DFT results

[r²SCAN+rVV10] Rb3LaI3Br3 (C2/c): heat of formation = -1.9 eV atom⁻¹
[r²SCAN+rVV10] elpasolite Cs2NaYBr6: heat of formation = -2.1 eV atom⁻¹
[r2SCAN] SrGaBO4 (I-4): heat of formation = -2.6 eV atom⁻¹
[r2SCAN] V5Mn2Sn (I4/mmm): heat of formation = -0.1 eV atom⁻¹